Calculated properties

crystal; space group; system; method; result
monoclinic Gd(SO₄)(OH); P2₁/c, no. 14; T/K = 300; r2SCAN; "four phonon percent of heat carrying phonons scattering 8; tunnelling percent of conductivity 14"
C6H4Cl2N2NiO; P2/c; at 300 K; r2SCAN+rVV10; "four phonon percent of heat carrying phonons scattering 12; tunnelling percent of conductivity 6"
monoclinic MgMnP₂O₇; C2, no. 5; T/K = 300; r2SCAN+U; "four phonon percent of heat carrying phonons scattering 32; tunnelling percent of conductivity 29"
hexagonal SrSO₄; P6₄22, no. 181; T/K = 300; r2SCAN; "four phonon percent of heat carrying phonons scattering 9; tunnelling percent of conductivity 9"
K2CoV2O7; P-421m; at 300 K; r2SCAN+U; "four phonon percent of heat carrying phonons scattering 15; tunnelling percent of conductivity 30"
tetragonal Na₅Eu₄Si₄O₁₆F; I4̄, no. 82; T/K = 300; r2SCAN; four phonon percent of heat carrying phonons scattering 21
Fe2(C2O4)(HPO4)2·2H2O; P-1; at 300 K; r2SCAN+U+rVV10; "four phonon percent of heat carrying phonons scattering 10; tunnelling percent of conductivity 11"
monoclinic KAlP₄O₁₂; C2/m, no. 12; T/K = 300; r2SCAN; "four phonon percent of heat carrying phonons scattering 11; tunnelling percent of conductivity 23"
monoclinic GaAl(PO₄)₂; C2, no. 5; T/K = 300; r2SCAN; "four phonon percent of heat carrying phonons scattering 14; tunnelling percent of conductivity 6"
tetragonal Li₂CN₂; I4/mmm, no. 139; T/K = 300; r2SCAN; "four phonon percent of heat carrying phonons scattering 12; tunnelling percent of conductivity 1"
monoclinic K₃NpO₄(OH)₂·2H₂O; P2₁/c, no. 14; T/K = 300; r2SCAN; "four phonon percent of heat carrying phonons scattering 8; tunnelling percent of conductivity 32"
orthorhombic Cs₂LiNd(BO₃)₂; Pbcm, no. 57; T/K = 300; r2SCAN; "four phonon percent of heat carrying phonons scattering 12; tunnelling percent of conductivity 26"